## TlRuO4 (P42/mmc)
DFT (r2SCAN) results
volume: 14.3 Å³ per atom